Simulation summary

gaseous Cr(C6H6)(CO)2, name: (benzene)dicarbonylchromium | ωB97M-V//ωB97X-D3(BJ) (remark: a ground state's spin is unsure) | energy of the optimised cation relative to the vertically ionised molecule: -0.55 eV
gaseous Pt(MeCp)HMe2, name: hydridodimethyl(methylcyclopentadienyl)platinum | ωB97M-V//ωB97X-D3(BJ) | ΔE for cation relaxation from the neutral equilibrium structure to a rearranged structure: -1.00 eV
gaseous Hf(SiCl3)(NMe2)3, name: tris(dimethylamido)(trichlorosilyl)hafnium | ωB97M-V//ωB97X-D3(BJ) | ΔE for cation relaxation from the neutral equilibrium structure to a rearranged structure: -1.02 eV
gaseous SbCl3(thf), name: trichloro(tetrahydrofuran)antimony | ωB97M-V//ωB97X-D3(BJ) | energy of the optimised cation relative to the vertically ionised molecule: -0.78 eV | E⁻(R_anion) − E⁻(R_neutral) for an anion made of weakly interacting fragments: -1.61 eV
gaseous GaH2(hmds), name: (bis(trimethylsilyl)amido)dihydridogallium | ωB97M-V//ωB97X-D3(BJ) | energy of the optimised cation relative to the vertically ionised molecule: -0.79 eV